## BaCo$_2$Si$_2$ [No. 139]
r2SCAN results
quadrupole coupling size (Co): 26.3 MHz
highest NQR line (Co): 5.64 MHz
field gradient Vzz (Si): 2.23 ×10²¹ V/m²
field gradient's asymmetry (Si): 0.00

## TiNbNi$_2$ [No. 123]
r2SCAN results
quadrupole coupling size (Nb): 7.60 MHz
highest NQR line (Nb): 1.27 MHz
field gradient Vzz (Ni): -1.95 ×10²¹ V/m²
field gradient's asymmetry (Ni): 0.00
quadrupole coupling size (Ni): 7.64 MHz
highest NQR line (Ni): 3.82 MHz

## Mg2Pd3As2 [C2/m]
r2SCAN results
quadrupole coupling size (As): 39.6 MHz
highest NQR line (As): 22.8 MHz

## CaPd$_4$In$_2$Ga [No. 166]
r2SCAN results
quadrupole coupling size (In): 193 MHz
highest NQR line (In): 32.1 MHz
field gradient Vzz (Ga): -5.51 ×10²¹ V/m²
field gradient's asymmetry (Ga): 0.00
quadrupole coupling size (Ga): 22.8 MHz
highest NQR line (Ga): 11.4 MHz

## RbBe2UCl8 [R-3]
r2SCAN+U results
quadrupole coupling size (Be): 0.485 MHz
highest NQR line (Be): 0.243 MHz

## LaVOTe$_2$ [No. 12]
r2SCAN results
quadrupole coupling size (O): 1.20 MHz
highest NQR line (O): 0.322 MHz

## CsReF$_8$ (cesium octafluororhenate(VII)) [No. 129]
r2SCAN results
quadrupole coupling size (Re): 1121 MHz
highest NQR line (Re): 336 MHz

## CrNb$_2$S$_6$ [No. 12]
r2SCAN+rVV10 results
quadrupole coupling size (Nb): 47.3 MHz
highest NQR line (Nb): 7.84 MHz

## SrMg$_8$Al$_4$ [No. 139]
r2SCAN results
quadrupole coupling size (Al): 2.02 MHz
highest NQR line (Al): 0.550 MHz

## CuTa$_2$(P$_2$O$_7$)$_3$ [No. 14]
r2SCAN+U results
quadrupole coupling size (Ta): 316 MHz
highest NQR line (Ta): 66.8 MHz

## RbNa$_2$I$_3$ [No. 71]
r2SCAN+rVV10 results
quadrupole coupling size (Na): 1.24 MHz
highest NQR line (Na): 0.644 MHz

## BaZnSn4 [Cmcm]
r2SCAN results
quadrupole coupling size (Zn): 5.22 MHz
highest NQR line (Zn): 1.39 MHz

## PbCdZnO$_4$ [No. 74]
r2SCAN results
quadrupole coupling size (Zn): 4.05 MHz
highest NQR line (Zn): 1.15 MHz

## Hf$_2$ZrNiPd$_3$As$_4$ [No. 6]
r2SCAN results
quadrupole coupling size (Ni): 9.66 MHz
highest NQR line (Ni): 4.89 MHz

## Cr$_2$Rh$_3$Zn [No. 47]
r2SCAN results
quadrupole coupling size (Zn): 3.22 MHz
highest NQR line (Zn): 0.879 MHz

## K2CaMgAs2 [P-4m2]
r2SCAN+rVV10 results
quadrupole coupling size (Ca): 1.17 MHz
highest NQR line (Ca): 0.251 MHz
field gradient Vzz (Mg): 0.90 ×10²¹ V/m²
field gradient's asymmetry (Mg): 0.00
quadrupole coupling size (Mg): 4.32 MHz
highest NQR line (Mg): 1.30 MHz